DFT results

compound; case; method; remark; result
gaseous NbF4Cl; name: chlorotetrafluoroniobium; ωB97X-D3(BJ); -; "shortest distance from the central niobium atom to a ligand fluorine atom 1.835 Å; longest center-to-ligand Nb–F distance 1.864 Å; interatomic distance d(Nb-Cl) 2.250 Å; smallest ∠(Cl–Nb–F) 95 deg; largest ∠Cl–Nb–F 117 deg; smallest F–Nb–F bond angle 88 deg"
SiN:H (amorphous, H content 20 at.%, model Si₄₄N₆₂H₂₆); reaction Si-N + CH3OH → Si-OCH3 + H-N of one molecule with one Si-N bond, at a typical 1.76 Å bond making Si–N–Si angles of 120° and 122°, target Si bonded to 4 N, leaving N to 3 Si; r²SCAN+rVV10; "the glass is a bond-switching model; the highest of 2 saddles; rough, as the saddle's unstable mode wasn't resolved; the attacked bond doesn't fully break; includes a lasting rearrangement of the glass; a higher saddle may lie on the way"; zero-point vibrational energy (ZPVE) correction to the saddle-point energy relative to the free molecule and the gas-free glass 0.11 eV
a Si dangling bond (backed by three O) near the interface of SiO2 on Si0.75Ge0.25(001) strained to Si; 3.6 Å into the amorphous SiO2 from interface 2, total charge 0, reaction: Si-F + H2O → Si-OH + HF; HISS + transition-state theory with a kT/h prefactor; "one path at one site in one model; the products have a lower arrangement; not checked against measurements"; "log10(k_rev/s⁻¹) with zero-point energy correction at 125 °C 5.3; log10(k_rev/s⁻¹) with zero-point energy correction at 400 °C 8.7"
(Nb_WV_Se) pair in suspended monolayer 2H-WSe₂; -; r²SCAN+rVV10; not checked against measurements; binding energy of the complex (neutral pair from neutral constituents, positive means attraction) 0.07 eV
wurtzite GaN with La on 33.3% of the cation sites; (0001) film at -3% biaxial strain, one quasi-random Ga32La16N48 cell; PBEsol; not checked against measurements; open-circuit longitudinal sound velocity along the c axis 5.75 km s⁻¹
gas-phase reaction between RuOF₄ and CH₃OH yielding the addition product Ru(CH₃O)(OH)F₄; -; ωB97M-V//ωB97X-D3(BJ); "not checked against measurements; spin-contaminated"; activation enthalpy at 298 K relative to the separated reactants on the singlet surface 136.8 kJ mol⁻¹
(2×2)-O/Ru(0001) (0.25 ML, hcp hollow); C atom (bonded to 3 H and C) of intact adsorbed RuCpEt(CO)2, adsorbate coverage of 0.99 per nm²; r²SCAN on r²SCAN+rVV10 geometries; at best metastable, as a reacted form is lower; atoms-in-molecules (AIM) charge on C in the ground state 0.02 e
amorphous In-Ga-Zn-O (In:Ga:Zn = 4:1:1); "In atom (bonded to 6 O; 2.87 Å from the defect) at interstitial H (charge +1; as a hydroxyl; nearest metals In at 2.7 Å, Ga at 2.7 Å, In at 2.7 Å, In at 2.8 Å and In at 2.9 Å)"; r2SCAN; "such values missed their lab check, which had only other elements; a learned potential made the glass"; "¹¹⁵In C_Q 167 MHz; EFG asymmetry parameter η 0.40"